Calculated properties

When a (11-20)-oriented surface of cadmium silicon phosphide (R3m) (3.9 Å thick film) is calculated with revPBE, the conduction band minimum below the vacuum level is 4.11 eV.

When GeSi$_2$N$_4$ (R3m) is calculated with DFT (PBE), the unit cell dimension a is 5.620 Å and the lattice parameter c is 13.84 Å.